Simulation summary

- clean (111) surface of aluminum, surface Al atom (bonded to 9 Al, and to Si of the adsorbate; level with the adsorbate-free surface's top heavy atom) beside the adsorbed product of the step SiH2Cl* → SiH2* + Cl* (earlier: SiH2Cl2 dissociates at its bond to Cl), surface coverage 0.91 nm⁻²: r2SCAN ΔSCF on r2SCAN+rVV10 geometries (remark: its lab check passed, but had no case like this; the product may have lower forms) Al 2p3/2 binding energy (referenced to the Fermi level, calibrated to one measured line) 72.89 eV, Al 2p3/2 binding energy shift relative to the substrate peak 0.24 eV, Al 2p3/2 initial-state shift vs. the substrate line 0.26 eV, core-hole screening contribution to the Al 2p3/2 BE shift relative to the substrate signal -0.02 eV
- clean (111) surface of copper, Al atom (in C2H6Al; bonded to 2 C, and to 3 Cu of the surface) of the adsorbed product of the step AlHMe2 → AlMe2* + H*, surface coverage 1.14 nm⁻²: r2SCAN ΔSCF on r2SCAN+rVV10 geometries (remark: its lab check passed, but had no case like this; its calibration, in a metal, may not carry over; the product may have lower forms) Al 2p3/2 binding energy (referenced to the Fermi level, calibrated to one measured line) 72.46 eV
- hydroxylated α-Al2O3(1-102), with 4.1 terminal OH and 4.1 bridging OH per nm², surface Al atom (bonded to 5 O, and to S of the adsorbate; 1.6 Å below the adsorbate-free surface's top heavy atom) beside reacted H2S (split into SH (on Al) and H (on O)), coverage 0.82 per nm²: HSE06 ΔSCF on r2SCAN+rVV10 geometries (remark: its lab check passed, but had no case like this; its calibration, in a metal, may not carry over; other products may be lower) Al 2p3/2 core-level binding energy (CLBE, from the surface's pre-adsorption vacuum level, aligned to one measured peak) 79.12 eV
- hydroxyl-covered hexagonal La₂O₃(0001) bearing 10.0 OH groups per square nanometer, Al atom (in CH3Al; bonded to C, and to 3 O of the surface) of the adsorbed product of the step O-H* + O-AlMe2* → (O)2AlMe* + CH4 (earlier: AlMe3 monomer binds at O-H and loses Me as CH4), surface coverage 0.83 nm⁻²: PBEsol ΔSCF on r2SCAN+rVV10 geometries (remark: its lab check passed, but had no case like this; one of several forms of this termination; the surface is metastable, as it has a lower form; its calibration, in a metal, may not carry over; the product may have lower forms; a little less sure, as it converged slowly) Al 2p3/2 core-level binding energy (CLBE, from the surface's pre-adsorption vacuum level, aligned to one measured peak) 76.15 eV
- H/Si₀.₅Ge₀.₅(100)-(2×1) with two H per dimer, one on each atom, Al atom (in C2H6Al; bonded to 2 C, and to Si of the surface) of the adsorbed product of the step Si-H* + AlMe3 → Si-AlMe2* + CH4, surface coverage 0.82 nm⁻²: r2SCAN ΔSCF on r2SCAN+rVV10 geometries (remark: its lab check passed, but had no case like this; one random arrangement of the alloy; its calibration, in a metal, may not carry over; the product may have lower forms) Al 2p3/2 core-level binding energy (CLBE, from the surface's pre-adsorption vacuum level, aligned to one measured peak) 77.98 eV
- AlN(0001) with a 3:4 ratio of adsorbed F to top-layer Al, surface Al atom (bonded to 3 N; 1.9 Å below the adsorbate-free surface's top heavy atom) beside intact adsorbed ZnEt2, surface coverage 1.00 nm⁻²: PBEsol ΔSCF on r2SCAN+rVV10 geometries (remark: its lab check passed, but had no case like this; the slab has an unscreened polarization field; the slab's own field lowers the top's lines by roughly 0.55 eV against the substrate's; its calibration, in a metal, may not carry over; at best metastable, as a reacted form is lower; a bond of the surface opens) Al 2p3/2 core-level binding energy (CLBE, from the surface's pre-adsorption vacuum level, aligned to one measured peak) 80.53 eV
- hydroxylated monoclinic ZrO2(-111), with 4.5 bridging OH per nm², Al atom (bonded to 3 Cl, and to 2 O of the surface) of intact adsorbed AlCl3, coverage 0.75 per nm²: PBEsol ΔSCF on r2SCAN+rVV10 geometries (remark: its lab check passed, but had no case like this; its calibration, in a metal, may not carry over; a bond of the surface opens) Al 2p3/2 core-level binding energy (CLBE, from the surface's pre-adsorption vacuum level, aligned to one measured peak) 79.03 eV
- Ru(0001), with a full layer of H in fcc hollows, Al atom (bonded to 3 N, and to Ru of the surface) of intact adsorbed Al(NMe2)3, coverage 0.99 per nm²: PBEsol ΔSCF on r2SCAN+rVV10 geometries (remark: its lab check passed, but had no case like this; its calibration, in a metal, may not carry over; a bond of the surface opens) Al 2p3/2 binding energy (referenced to the Fermi level, calibrated to one measured line) 72.73 eV